Calculated properties

Rb2NaMnF6, thin film exposing the (100) face, ~12 Å thick by PBEsol+DMFT => largest lasting moment of a d shell in the paramagnet 3.918 μB, largest instantaneous moment of a d shell 3.969 μB
rhombohedral Mn2FePd3Ni3 (R32) by PBEsol+DMFT (remark: not the ground state) => largest lasting moment of a d shell in the paramagnet 3.789 μB, largest instantaneous moment of a d shell 3.899 μB
monoclinic PdSnSe4 (P2/m), two-dimensional (2D) nanosheet, layer number N = 1 by PBEsol+DMFT => largest lasting moment of a d shell in the paramagnet 0.000 μB, largest instantaneous moment of a d shell 0.962 μB
tetragonal Y3Rh2Ag (P4/mmm) by PBEsol+DMFT => largest lasting moment of a d shell in the paramagnet 0.071 μB, largest instantaneous moment of a d shell 1.194 μB, mass enhancement of the quasiparticles 1.059